Relaxed structures from a DFT study of the aqueous cleavage of the In-N bond of In(OH)2(H2O)-NH2 (a cluster model of InN) by acid hydrolysis with H3O⁺; 3 further explicit waters, hydrolysis

They can include metastable forms and fragments. Learned potentials proposed many of the starting structures.

The reactants' complex (15 H, 1 In, 1 N and 7 O atoms, charge +1, singlet), relaxed in B3LYP-D4 in a continuum of water:
24
pbc="F F F"
O -2.065 -0.326 0.134
In 0.013 -0.139 -0.052
O 2.016 0.463 0.08
O -0.256 1.182 -1.918
N 0.343 -1.932 -1.398
O -0.336 1.714 1.318
O 0.281 -1.429 1.831
O 2.24 2.122 -1.958
O -2.317 -1.685 2.379
H -2.431 -0.783 -0.639
H 2.6 -0.308 0.023
H 0.595 1.687 -2.06
H -0.958 1.846 -1.819
H -0.448 -2.08 -2.032
H 0.461 -2.794 -0.857
H 0.39 2.36 1.285
H 1.18 -1.822 -1.977
H -1.14 2.214 1.1
H -0.623 -1.578 2.231
H 0.819 -0.998 2.514
H 2.391 3.022 -1.632
H 2.295 1.527 -1.148
H -2.678 -1.108 3.069
H -2.371 -1.154 1.527
